First-principles data

Compound	Space group	System	Theory	Remark	Result
Sr3TaTi2O9	P-3m1	neutral Sr vacancy (site 1 of 2), 30-atom cell	r2SCAN+D3(BJ)-ATM	-	DOS within ~0.4 eV of EF 0.000 states/eV per atom
Ca₂Pd₄PAs₃	P4̄m2, tetragonal	neutral Bᵢ center, 40-atom cell	optB88-vdW	-	DOS within ~0.4 eV of EF 0.381 states/eV per atom
RhNi₄Cu₄	I4/mmm, tetragonal	-	DFT (PBEsol)	-	K0 206 GPa
MgCd₂ZnO₄	Cm, monoclinic	neutral Vac_Zn center (site 1 of 2), 32-atom cell, from the pure elements	r2SCAN+D3(BJ)	doubtful: it includes the strain energy of another functional's geometry	defect formation energy 6.2 eV
Pt3Pd2Zn4	P-3m1	(11-20) surface, 4.3 Å film	DFT (PBEsol)	-	work function Φ 5.0 eV
Ti₂Ag₅(110) surface	I4/mmm, tetragonal	8.2 Å film	SevenNet-0 (machine-learned potential)	-	specific surface energy 1.1 J/m2
VW₄O₁₂	I4/mmm, tetragonal	neutral Va_O center (2-fold site), 34-atom cell	DFT (PBEsol)	-	DOS within ~0.4 eV of EF 0.279 states/eV per atom; spin polarisation near the Fermi level 2.96 %; net spin magnetic moment per cell 1.994 Bohr magnetons; maximum spin magnetic moment on a single atom 1.722 Bohr magnetons
zirconium disulfide	-	film with its surfaces parallel to the (001) planes, about 13 Å thick	HSE06 hybrid DFT	-	electron affinity 5.2 eV
Ru₃Co₅	Pmm2, orthorhombic	-	DFT (PBEsol)	-	DOS within ~0.4 eV of EF 1.153 states/eV per atom; spin polarisation near the Fermi level -13.28 %; maximum spin magnetic moment on a single atom 1.657 Bohr magnetons
Sn₃As₂S₆(101̄1) surface	P3̄, trigonal	4.4 Å film	HISS	-	calculated band gap Eg 1.3 eV
LuAuAl	P31m, trigonal	-	r2SCAN+SOC	-	DOS within ~0.4 eV of EF 0.449 states/eV per atom
HfTi₅Nb₂N₈	I4/mmm, tetragonal	neutral Nᵢ center, 32-atom cell	r2SCAN meta-GGA	-	maximum atomic displacement in the host lattice 0.650 angstrom
indium antimonide-IV	Cmcm, orthorhombic	Ir_In center (site 1 of 2), 1 in 12	HSEsol	-	DOS within ~0.4 eV of EF 0.349 states/eV per atom
TiPt₂Cu(110) surface	P4/mmm, tetragonal	11.4 Å film	EAM (force field)	-	specific surface energy 1.9 J/m2
Cr₂Rh₃Pt₄	C2/m, monoclinic	-	DFT (PBEsol)	not the ground state	DOS within ~0.2 eV of EF 1.207 states/eV per atom; spin polarisation near the Fermi level 14.13 %; G_VRH 141.0 GPa; polycrystalline Young's modulus (Hill) 355.8 GPa; maximum spin magnetic moment on a single atom 1.785 Bohr magnetons; νH 0.262
Ag5Sn	-	(010) film, about 9 Å thick ({110} on the underlying cubic axes), with Au for the outermost Ag	HISS	-	calculated band gap Eg 0.0 eV